DFT results

r2SCAN run on ordered HgSe0.5S0.5 (P-4m2) finished: atomic volume = 27.7 Å³ per atom
r2SCAN+D4 run on Si2S (Cmcm) finished: atomic volume = 21.3 Å³ per atom